Calculated properties

ordered Mg0.25Cd0.75O (Pmmm), (001) biaxial strain, ε = +3% | PET-OMat-S (machine-learned potential) | mean atomic volume 13.2 Å3/atom
CsIF2 (P63/mmc) | BEEF-vdW | mean atomic volume 36.0 Å3/atom
C14H8Se2 (P21/c) | GW (G0W0 from r2SCAN) | calculated direct band gap 4.167 eV
Co5Cr2W (Cmmm) | r2SCAN meta-GGA (remark: doubtful) | electronic DOS in a window of about ±0.2 eV centered on the Fermi energy 0.737 states/eV per atom | spin polarization near the Fermi level -15.97 % | Voigt–Reuss–Hill shear modulus 97.64 GPa | Hill-averaged Young's modulus 248.4 GPa | isotropic Poisson ratio (VRH) 0.272 | longitudinal acoustic velocity (polycrystalline average) 5.487 km s⁻¹